First-principles data

Crystal  Theory  net magnetization [μB/atom]
chalcopyrite silver aluminum sulfide  hybrid DFT (HSE06)  0.00